DFT results

Calculations on the fragmentation of cyclo[C(CH2CH3)(SiH)CHCHCHCH] into EtCp and SiH (all species adsorbed) on the (100) plane of delta-phase Ni2Si (Ni termination, axes ordered b < a < c) with RPBE//rev-vdW-DF2 yield a reaction barrier measured from the adsorbed reactant of 0.60 eV.

With rev-vdW-DF2, we obtain for the loss of one F atom from adsorbed PF2O to the Mo(110) surface, leaving PFO* and F* (remark: this method missed its lab check) a reaction barrier measured from the adsorbed reactant of 0.45 eV.

Calculations on Rh(CH2CHCHCH)(ads) → Rh(ads) + CH2CHCHCH(ads) on Rh(111) with rev-vdW-DF2 (remark: this method missed its lab check) yield a reaction barrier measured from the adsorbed reactant of 0.53 eV.

Calculations on CH2CHCCH* → CHCHCCH* + H* on the Al-terminated θ-CuAl2(001) surface with optB88-vdW//rev-vdW-DF2 (remark: the same calculation in rev-vdW-DF2 missed its lab check) yield a reaction barrier measured from the adsorbed reactant of 0.94 eV and a saddle-point energy with respect to the gaseous reactant of -1.77 eV.

With RPBE//rev-vdW-DF2, we obtain for the loss of one H atom from adsorbed CH2CCHC to the Ru(10-15) surface, leaving CHCCHC* and H* a reaction barrier measured from the adsorbed reactant of 0.99 eV.

Calculations on the reaction Ir(EtCp)(cod)* → Ir(cod)* + (EtCp)* on Ir(111) precovered with 5.0 O per nm² (1.61 nm² cell, cod: 1,5-cyclooctadiene) with r2SCAN+rVV10//rev-vdW-DF2 (remark: the same calculation in rev-vdW-DF2 missed its lab check on clean surfaces' barriers; the saddle is mainly another motion than the bond's breaking) yield a reaction barrier measured from the adsorbed reactant of 1.06 eV.

With optB88-vdW//rev-vdW-DF2, we obtain for dissociation of adsorbed CH2CH into CH2C* and H* on Si-terminated Mo5Si3(110) (remark: the same calculation in rev-vdW-DF2 missed its lab check; the barrier may be too low, as DFT didn't follow the whole path) a reaction barrier measured from the adsorbed reactant of 0.84 eV.

Calculations on SiN(CH3)2(ads) → N(CH3)2(ads) + Si(ads) on Si-terminated CoSi2(111) with RPBE//rev-vdW-DF2 (remark: the saddle has no imaginary mode on a rigid slab) yield a reaction barrier measured from the adsorbed reactant of 0.74 eV.

With RPBE//rev-vdW-DF2, we obtain for the reaction SiH2Cl* → SiHCl* + H* on Si-terminated C49-TiSi2(021) (axes a < c < b) (remark: the barrier may be too low, as DFT didn't follow the whole path) a reaction barrier measured from the adsorbed reactant of 0.59 eV.

With optB88-vdW//rev-vdW-DF2, we obtain for the reaction C2H2* → CHC* + H* on Si-terminated tetragonal MoSi2(112) (remark: the same calculation in rev-vdW-DF2 missed its lab check) a reaction barrier measured from the adsorbed reactant of 0.99 eV and a saddle-point energy with respect to the gaseous reactant of -1.25 eV.

Calculations on the surface reaction CH2NH2(ads) → CHNH2(ads) + H(ads) on ScSi(010) with mixed Sc/Si termination (c < a < b) with rev-vdW-DF2 (remark: this method missed its lab check) yield a reaction barrier measured from the adsorbed reactant of 1.57 eV.

With RPBE//rev-vdW-DF2, we obtain for the decomposition BO* → B* + O* on the Si-terminated RhSi(011) slab (MnP prototype, axes b < a < c) (remark: the top lies below the separated reactants or products) a reaction barrier measured from the adsorbed reactant of 2.28 eV.

Calculations on the reaction chain-C6* → 2 CCC* on Al/Sc-terminated Al3Sc(111) (chain-C6: a chain of bare carbon atoms) with RPBE//rev-vdW-DF2 yield a reaction barrier measured from the adsorbed reactant of 1.54 eV.

With RPBE//rev-vdW-DF2, we obtain for the reaction SiI2OC(CH3)(CHC(CH3)(O))* → acac* + SiI2* on Si-terminated PtSi(011) (axes b < a < c) (acac: acetylacetonate) (remark: a much lower path may exist) a reaction barrier measured from the adsorbed reactant of 1.45 eV.

Calculations on the reaction cyclo[C(CH2CH3)CH2CH2CH2CH]* → cyclo[C(CH2CH3)CH2CH2CHCH]* + H* on Ni/Si-terminated NiSi(010) (axes b < a < c) with RPBE//rev-vdW-DF2 yield a reaction barrier measured from the adsorbed reactant of 1.39 eV and a saddle-point energy with respect to the gaseous reactant of 1.00 eV.

Calculations on the reaction Al(C2H5)(Cp)* → Al(C2H5)* + (Cp)* on Al/Rh-terminated RhAl(110) with rev-vdW-DF2 (remark: this method missed its lab check) yield a reaction barrier measured from the adsorbed reactant of 0.27 eV.

Calculations on the reaction Ir(EtCp)* → Ir(cyclo[C(CHCH3)CHCHCHCH])* + H* on Al/Ir-terminated IrAl(110) with RPBE//rev-vdW-DF2 yield a reaction barrier measured from the adsorbed reactant of 0.80 eV.

With RPBE//rev-vdW-DF2, we obtain for Ni(cyclo[C(CHCH3)CHCHCHCH])* → Ni* + cyclo[C(CHCH3)CHCHCHCH]* on Al/Ni-terminated NiAl(110) (remark: DFT didn't follow the whole path) a reaction barrier measured from the adsorbed reactant of 1.69 eV.

With r2SCAN+rVV10//rev-vdW-DF2, we obtain for bond cleavage in CHNH2* yielding CHNH* + H* on ε-TaN(10-11) terminated by N atoms (remark: the same calculation in rev-vdW-DF2 missed its lab check) a reaction barrier measured from the adsorbed reactant of 0.76 eV.

With optB88-vdW//rev-vdW-DF2, we obtain for the loss of one H atom from adsorbed CH2C(C)NCHC to the Ni(111) surface, leaving CHC(C)NCHC* and H* (remark: the same calculation in rev-vdW-DF2 missed its lab check) a reaction barrier measured from the adsorbed reactant of 0.70 eV.

Calculations on the transfer of SiH2 from adsorbed cyclo[CH(SiH2)CHCHCHCH] to the Si-terminated TiSi(210) surface (axes b < c < a) to leave adsorbed cyclopentadienyl with optB88-vdW//rev-vdW-DF2 (remark: the same calculation in rev-vdW-DF2 missed its lab check; the saddle is mainly another motion than the bond's breaking) yield a reaction barrier measured from the adsorbed reactant of 0.47 eV.

With optB88-vdW//rev-vdW-DF2, we obtain for the reaction Ti(NH2)I4* → TiI4* + NH2* on N/Ti-terminated TiN(100) (remark: the same calculation in rev-vdW-DF2 missed its lab check; the top lies below the separated reactants or products) a reaction barrier measured from the adsorbed reactant of 1.09 eV.

With optB88-vdW//rev-vdW-DF2, we obtain for the reaction Ti(CH3)CpCl2* → TiCpCl2* + CH3* on Al-terminated γ-TiAl(110) (remark: the same calculation in rev-vdW-DF2 missed its lab check; the barrier may be far too high, as the path may not begin at the reactant's lowest pose; DFT didn't follow the whole path) a reaction barrier measured from the adsorbed reactant of 0.57 eV.

With optB88-vdW//rev-vdW-DF2, we obtain for the reaction Cu(iPr-amd)* → Cu* + iPr-amd* on Cu(111) (iPr-amd: N,N'-diisopropylacetamidinate) (remark: the same calculation in rev-vdW-DF2 missed its lab check) a reaction barrier measured from the adsorbed reactant of 0.40 eV and a saddle-point energy with respect to the gaseous reactant of -2.72 eV.

Calculations on PF* → F* + P* on Ru/Si-terminated CsCl-type RuSi(110) with r2SCAN+rVV10//rev-vdW-DF2 (remark: the same calculation in rev-vdW-DF2 missed its lab check) yield a reaction barrier measured from the adsorbed reactant of 0.55 eV.

With RPBE//rev-vdW-DF2, we obtain for the decomposition of chemisorbed or physisorbed CH3CHCH2 to surface-bound CH3CHCH and H on Co/Si-terminated CoSi(100) a reaction barrier measured from the adsorbed reactant of 1.04 eV and a saddle-point energy with respect to the gaseous reactant of 0.56 eV.

With RPBE//rev-vdW-DF2, we obtain for CCCC* → 2 C2* on Si-terminated TaSi2(10-12) a reaction barrier measured from the adsorbed reactant of 1.46 eV.

With rev-vdW-DF2, we obtain for the decomposition of surface-bound SiH3OH to surface-bound SiH3 and OH on silicon-terminated tetragonal WSi2(112) (remark: this method missed its lab check) a reaction barrier measured from the adsorbed reactant of 0.38 eV and a saddle-point energy with respect to the gaseous reactant of -0.22 eV.

Calculations on *Mo(HF)(NH)F5 → *Mo(NH)F5 + *HF on β-Mo2N(001) (Mo/N-terminated) with r2SCAN+rVV10//rev-vdW-DF2 (remark: the same calculation in rev-vdW-DF2 missed its lab check; a bond is so stretched that an adsorbate may be little more than its pieces; may include the slab's own magnetism; only an estimate, as no saddle converged) yield a reaction barrier measured from the adsorbed reactant of 0.09 eV.

With optB88-vdW//rev-vdW-DF2, we obtain for the reaction Al(Me-amd)* → Al* + Me-amd* on Al-terminated RuAl(100) (Me-amd: N,N'-dimethylacetamidinate) (remark: the same calculation in rev-vdW-DF2 missed its lab check) a reaction barrier measured from the adsorbed reactant of 0.27 eV.